LiUO2(AsO4)·4H2O (P4/n) by r²SCAN+rVV10 -> bulk modulus 32 GPa